| Compound | Symmetry | Case | Method | Remark | Substitution energy [eV] |
|---|---|---|---|---|---|
| Sr2Pd4Ge3Si | P-4m2 | Pt substituting for Pd (site 3 of 3), 1 in 16 | r2SCAN meta-GGA | - | -0.57 |
| K2Te5 | C2/m | Sb substituting for Te (4-fold site), 1 in 20 | MS0 | doubtful: it includes the strain energy of another functional's geometry | 0.90 |
| thortveitite-type scandium pyrogermanate | - | Be-on-Ge substitution, 1-in-6 replacement | HSE06 hybrid DFT | - | 3.18 |
| Ba4PdP2 | I-42d | Cu substituting for Pd, 1 in 4 | PET-OMat-S (machine-learned potential) | - | 1.26 |
| FeIr3 | P4/mmm | Mg substituting for Ir (site 1 of 2), 1 in 24 | DFT (PBEsol) | - | -0.08 |
| TlIn4I5 | C2/m | Pb-on-In substitution (site 2 of 2), 1-in-12 replacement | DFT-LDA | doubtful: it includes the strain energy of another functional's geometry | 0.71 |
| TiS (titanium monosulfide) | P6_3/mmc | Bi-on-Ti substitution, 1-in-18 replacement | r²SCAN+SOC | - | 6.10 |
| PbTl2OsO6 | R-3 | Zr-on-Tl substitution, 1-in-6 replacement | vdW-DF2 | doubtful: the cell isn't fully relaxed | -6.81 |